[PBEsol + Landauer transport] (11-26)[1-100] STGB in hcp Re (remark: the same calculation in r2SCAN missed its lab check): specific resistance (resistance × area) = 0.805 fΩ m², mean electron reflectivity = 53.6 %, Landauer G/A = 0.6650 ×10¹⁵ S/m²
[vdW-DF2] atomic S adsorbed on bare CoSi2(111), ending in a Si-Co-Si trilayer, 0.91 adsorbates per nm² (remark: a bond of the surface opens): shortest adsorbate–surface S–Si distance = 2.37 angstrom
[LAK on r2SCAN geometries] amorphous indium gallium zinc oxide with an atomic ratio of In:Ga:Zn = 3:1:2, O atom (bonded to 1 Ga and 2 Zn; to 1 In, 1 Ga and 2 Zn without the defect; 3.15 Å from the defect) at an O vacancy (charge +2; the missing O was bonded to 1 In, 1 Ga and 2 Zn; nearest metals Zn at 2.6 Å, Zn at 2.9 Å, Ga at 3.1 Å, In at 3.1 Å and In at 3.4 Å) (remark: such values missed their lab check; a learned potential made the glass; includes a lasting rearrangement of the glass): ¹⁷O quadrupole coupling constant (C_Q) = 4.36 MHz
[HSE06] near-interfacial V_O in an amorphous ZrO2/Al2O3 bilayer, both layers amorphous, site with 1 Al and 2 Zr neighbors in amorphous Al2O3, 0.1 Å away from interface 1, electron chemical potential at the a-ZrO2 VBM, with respect to O2 molecules (remark: one site in one model; the defect moves or rebonds away from this site; a lower structure may be missing; not checked against measurements): formation energy of the +2 charge state = -3.42 eV
[r2SCAN on r2SCAN+rVV10 geometries] clean (100) surface of TiN, surface Ti atom (bonded to 5 N, and to C of the adsorbate; 0.1 Å below the adsorbate-free surface's top heavy atom) beside intact adsorbed AlEt3, adsorbate coverage of 0.86 per nm²: net Bader charge of the titanium atom in the ground state = 1.81 e, final-state partial charge on Ti from Bader analysis, including the charge of the core hole = 1.43 e
[r2SCAN+rVV10] Ge(100)-(2×1):H with one H bonded to each Ge of every dimer, band of the umbrella of CH3 bonded to N (3 modes per cell) at the reacting site after the step Ge-H* + Hf(NEtMe)4 → Ge-Hf(NEtMe)3* + HNEtMe, slab model with a cell area of 1.3 nm² (remark: the product may have lower forms): relative contribution of the named vibration to the band = 79 %
[ωB97M-V/SMD//B3LYP-D4] Si-Si bond cleavage in SiH2F-SiH3 (a cluster model of silicon) by F⁻ in aqueous solution, 3 additional explicit H₂O, etchant at 1 mol L⁻¹, associative reaction path (remark: this method missed its lab check): ΔE_elec of the reactant complex vs. separated reactants = -27.6 kJ mol⁻¹, electronic energy of the first intermediate (adduct) relative to the separated reactants = -69.0 kJ mol⁻¹, ΔEel(TS2, Si–Si cleavage) vs. separated reactants = 1.9 kJ mol⁻¹, relative electronic energy of the second intermediate (bond cleaved, new group at the center, separated reactants set to zero) = -4.9 kJ mol⁻¹, electronic energy of the third intermediate relative to the separated reactants (with the bond broken and a new group on the center) = -20.7 kJ/mol, electronic energy of the fourth transition state relative to the separated reactants (2 H transfers) = -3.6 kJ/mol
[LAK ΔSCF on r2SCAN geometries] amorphous InGaZnO4 (cooled at 3 K/ps), Zn atom (with a share of the trapped electrons; neighbours O at 1.89 and 1.95 Å; nearest metal Ga at 2.34 Å; 2.74 Å from the defect) at interstitial H (charge -1; as a hydroxyl; nearest metals Ga at 2.4 Å, Zn at 2.5 Å, Ga at 2.5 Å, Zn at 2.7 Å and Zn at 2.8 Å) (remark: not checked against measurements; a learned potential made the glass; it may ionize in a larger cell; metals trap two of the electrons, and in HSE06 such forms are almost never as stable as charge +1; includes a lasting rearrangement of the glass; without the cell's charged background, about 0.2 eV higher per unit of positive charge): zinc 2p core-level binding energy minus its mean value in the film without defects = -0.25 eV
[LAK on r2SCAN geometries] amorphous indium gallium zinc oxide with an atomic ratio of In:Ga:Zn = 1:3:2, O atom (bonded to 2 Ga and 1 Zn; 3.84 Å from the defect) at an O vacancy holding two H (charge 0; as two H on metals; the missing O was bonded to 2 In and 1 Ga; nearest metals In at 1.8 Å, Ga at 1.8 Å, In at 2.3 Å, Ga at 3.1 Å and Ga at 3.2 Å) (remark: such values missed their lab check; a learned potential made the glass): ¹⁷O quadrupole coupling constant (C_Q) = 4.98 MHz
[r2SCAN on HSE06 geometries] alpha-Al2O3 (R-3c, rhombohedral), H-N pair (H_i–N_O), charge +1, spin 1/2, about C1 symmetry, nucleus: H with 1 N at 1.03 Å, part of the defect, 1.03 Å from the atom with the most spin: A_iso(¹H) = -40.7 MHz, ¹H dipolar hyperfine coupling T (A∥ = a_iso + 2T) = 22.5 MHz, integrated spin magnetization in the atom's Voronoi volume = 0.026 electrons
[r2SCAN+rVV10] (101) surface of tetragonal (P42/nmc) ZrO2, indexed on the primitive cell, with water at a chemical potential of -1.0 eV from a free molecule's energy at 0 K, lowest termination found (remark: this method missed its lab check): surface energy = 1.11 J/m²
[r2SCAN-D4//ωB97X-D3(BJ)] gas-phase ligand substitution of TaCl5 with SiH3N(CH3)2, giving Ta(N(CH3)2)Cl4 and releasing SiH3Cl (remark: not checked against measurements): ΔH‡(298 K) relative to separated reactants on the singlet surface = 16.9 kJ mol⁻¹
[ωB97X-D3(BJ)] gaseous YOBr⁺, doublet, cation of: bromooxoyttrium: R_Y–O = 1.996 angstrom, R_Y–Br = 2.476 angstrom, angle between the Y–Br and Y–O bonds = 109 °
[HISS] H interstitial near the SiO2/Si(001) interface (model 2), 1.9 Å into the Si from interface 2, bonded to 2 Si at charge +1, bonded to 1 Si at charge -1, Fermi level at the VBM of Si, against H2 molecules (remark: one site in one model; not checked against measurements): formation energy of the +1 charge state = 0.10 eV, formation energy of the 0 charge state = 0.86 eV, formation energy of the -1 charge state = 2.05 eV
[RPBE//r2SCAN+rVV10] bare Ir(100) following hydrogen adsorption, 0.9 × 10¹⁴ cm⁻² H added, reaction 1/2 H2(g) → H(surface), in-plane supercell area: 1.18 nm2 (remark: r2SCAN+rVV10 missed its lab check): avg. reaction energy, zero to current coverage = -0.50 eV
[r²SCAN] Si2N2O (Cmc21, orthorhombic), H-Al pair (H_i–Al_Si), charge 0, C1 symmetry, local vibrational mode: the highest of 2, mainly a stretch of N-H: anharmonic fundamental frequency in the independent-mode approximation = 3157 cm⁻¹, ν_anh(0→2) = 6168 cm⁻¹, anharmonically corrected fundamental band position after H-to-D exchange = 2332 cm⁻¹, ν(H)/ν(D) (anharmonic) = 1.354, anharmonic frequency shift relative to the harmonic value = -4.4 %
[rev-vdW-DF2] CH2C(C)C(CH2)O on the (10-11) surface of ruthenium (remark: this method missed its lab check): formation energy w.r.t. CH4(g) + H2O(g) + H2(g) = 3.91 eV
[rev-vdW-DF2] Mo(C6H6)(CO)3 on the (110) surface of molybdenum (remark: this method missed its lab check): E_ads (negative if bound) = -5.33 eV, formation energy taking Mo(s), CH4(g), H2O(g) and H2(g) as the reference states = 6.96 eV
[r²SCAN] Cl_O in amorphous In-Zn oxide (In:Zn = 2:1), charge -1, as a chloride ion, with two electrons trapped near it, with Cl bonded to Zn at 2.40 Å, In at 2.70 Å (remark: a learned potential made the glass; in a larger cell the conduction band may take its electrons; the ion has left its site, so it's more like an interstitial near a neutral vacancy): highest harmonic frequency from a partial Hessian of the defect atoms only = 223 cm⁻¹, Bader charge of that Cl = -0.69 e
[GGA-PBEsol] Gd-doped layered hexagonal AlN (16.7% of cation sites, layers held flat), epitaxially strained to the (0001) plane of the wurtzite phase at -1% biaxial strain, single Al40Gd8N48 SQS (remark: not checked against measurements): energy referenced to the wurtzite film = 452.8 meV per formula unit
[PBEsol ΔSCF on r2SCAN+rVV10 geometries] Si(100)-2×1 surface saturated with H–Si–Si–OH dimers, all oriented the same way within a row, C atom (in a molecule with no bond to the surface; bonded to 2 C and N) of intact adsorbed aniline, adsorbate coverage of 0.85 per nm² (remark: not checked against measurements): C 1s XPS chemical shift with respect to aniline in the gas phase (C bonded to N and 2 C) = -0.90 eV
[r2SCAN+rVV10] Y-doped layered hexagonal AlN (16.7% of cation sites, layers held flat), epitaxially strained to the (0001) plane of the wurtzite phase at 0% biaxial strain, single Al40Y8N48 SQS: ECN of Al = 3.4, mean interatomic distance from Al to its bonded neighbors = 1.838 angstrom, ECN of Y = 4.4, mean interatomic distance from Y to its bonded neighbors = 2.169 angstrom, ECN of N = 3.1, mean interatomic distance from N to its bonded neighbors = 1.853 angstrom
[r2SCAN + SOC + Boltzmann transport with a constant mean free path] Ru9Zn7Sb8 (Fm-3m), r2SCAN structure (remark: not checked against measurements): transverse orbital magnetoresistance Δρ/ρ at Bλ = 100 T nm (averaged over three axes) = 1.8 %, transverse orbital magnetoresistance Δρ/ρ at Bλ = 1000 T nm (averaged over three axes) = 69 %, longitudinal Lorentz-force magnetoresistance Δρ/ρ0 (three-axis mean, B × mean free path = 100 T nm) = 1.3 %, longitudinal Lorentz-force magnetoresistance Δρ/ρ0 (three-axis mean, B × mean free path = 1000 T nm) = 33 %
[r2SCAN+rVV10] wurtzite GaN containing 8.33 at.% erbium relative to total cations, zero stress, one Ga44Er4N48 special quasirandom structure (SQS) (remark: the same calculation in HSE06 missed its lab check; 4f levels left out): calculated band gap Eg (counting any defect levels) = 2.4 eV